DFT results

Formula & Case & Functional & Remark & Result \\
\hline
silicon dangling bond with three oxygen back bonds near the interface between SiO$_2$ and the polar surfaces of 4H-SiC & 4.6 Å into the amorphous SiO2 from interface 1, the Si face, (0001), of 4H-SiC against SiO2, total charge 0, reaction: Si-Cl + H2O → Si-OH + HCl & HSE06 + transition-state theory with a kT/h prefactor & one path at one site in one model; the bonds that change differ from those named; an end point may not be fully relaxed; not checked against measurements & order of magnitude, log10(k/s⁻¹), of the forward rate with zero-point vibrational energy correction at 125 °C -3.9; order of magnitude, log10(k/s⁻¹), of the forward rate with zero-point vibrational energy correction at 400 °C 3.2 \\
regular Si-N bond near the interface of Si2N2O on Si(001) & 2.2 Å into the amorphous Si2N2O from interface 1, total charge 0, reaction: Si-N + HF → Si-F + H-N & r2SCAN+rVV10 + transition-state theory with a kT/h prefactor & one path at one site in one model; the bonds that change differ from those named; may include a change elsewhere in the stack; more than one step, with one saddle converged; not checked against measurements & order of magnitude, log10(k/s⁻¹), of the forward rate with zero-point vibrational energy correction at 125 °C 6.5; order of magnitude, log10(k/s⁻¹), of the forward rate with zero-point vibrational energy correction at 400 °C 9.4; zero-point-corrected log10 of the reverse reaction rate in s⁻¹ at 125 °C -16.4; zero-point-corrected log10 of the reverse reaction rate in s⁻¹ at 400 °C -4.2 \\